Calculated properties

1. pristine TiN(100), N atom (in C4H10N; bonded to H and C, and to Ti of the surface) of the adsorbed product of the step SiH2(NHtBu)2 → SiH2(NHtBu)* + NHtBu*, adsorbed at an areal density of 0.86/nm²: r²SCAN ΔSCF on r²SCAN+rVV10 geometries (remark: its lab check passed, but had no case like this; the program warned about the relaxation's electronic state; the product may have lower forms; the hole is probably overscreened in this small cell) N 1s BE (vs. E_F, one-point calibration to experiment) 397.70 eV, N 1s relative binding energy (substrate line set to zero) 0.48 eV, screening component of the substrate-referenced nitrogen 1s binding-energy shift 1.07 eV